According to r2SCAN+D4, LaInO(100) surface (P4/nmm) (8.1 Å thick layer) (remark: doubtful) has an average DOS within approximately ±0.2 eV of the Fermi level of 0.591 states/eV per atom.

At the PBEsol level, Rh₃Cu₇ (C2/m) shows an average DOS within approximately ±0.2 eV of the Fermi level of 0.951 states/eV per atom.

At the r2SCAN level, TaGe(001) surface (P2₁3) (7.6 Å thick layer) shows an average DOS within approximately ±0.2 eV of the Fermi level of 0.474 states/eV per atom.

According to HSE12, SrMgAu₅(100) surface (I4̄m2) (10.7 Å thick layer) has an average DOS within approximately ±0.2 eV of the Fermi level of 0.310 states/eV per atom.

At the HISS level, LaRhGa₃(100) surface (I4mm) (4.3 Å thick layer) shows an average DOS within approximately ±0.2 eV of the Fermi level of 0.818 states/eV per atom.

At the HSE06 level, Ru₃NiAl₆(010) surface (Amm2) (4.3 Å thick layer) (remark: doubtful) shows an average DOS within approximately ±0.2 eV of the Fermi level of 0.470 states/eV per atom.

According to LDA, a (100) film of Sr2RhCuO6 (about 10 Å thick) has an average DOS within approximately ±0.2 eV of the Fermi level of 0.567 states/eV per atom, a degree of spin polarisation around EF of -14.07 % and a largest atomic spin magnetic moment of 0.884 Bohr magnetons.

According to OFR2, Mo2Sb3 (C2/m) has an average DOS within approximately ±0.2 eV of the Fermi level of 0.423 states/eV per atom.

At the HSE06 level, the (10-10) surface of In2GaP2As (P-3m1) (9.9 Å film) shows an average DOS within approximately ±0.2 eV of the Fermi level of 0.143 states/eV per atom.

According to HSEsol, Au₅Zn₂Ga₂(001) surface (C2/m) (10.5 Å thick layer) (remark: doubtful) has an average DOS within approximately ±0.2 eV of the Fermi level of 0.205 states/eV per atom.

According to WC, La₃MnGa₃Ge₂ (P6̄2m) (remark: not the ground state) has an average DOS within approximately ±0.2 eV of the Fermi level of 0.523 states/eV per atom, a degree of spin polarisation around EF of -15.78 % and a largest atomic spin magnetic moment of 3.083 Bohr magnetons.

According to HSE06, Hf₄AlC₂Te(112̄0) surface (P6̄m2) (5.0 Å thick layer) has an average DOS within approximately ±0.2 eV of the Fermi level of 0.476 states/eV per atom.

According to r2SCAN+SOC, PdGa₃Sn(010) surface (P2₁/m) (7.8 Å thick layer) has an average DOS within approximately ±0.2 eV of the Fermi level of 0.262 states/eV per atom.

At the optB88-vdW level, HfZr2Ga2 (P4/mbm) shows an average DOS within approximately ±0.2 eV of the Fermi level of 1.117 states/eV per atom.

According to r2SCAN+SOC, Sr₂Ca₄La(112̄0) surface (P3m1) (9.7 Å thick layer) has an average DOS within approximately ±0.2 eV of the Fermi level of 1.413 states/eV per atom.

At the r2SCAN level, TaSn₂(0001) surface (P6₄22) (7.4 Å thick layer) shows an average DOS within approximately ±0.2 eV of the Fermi level of 1.052 states/eV per atom.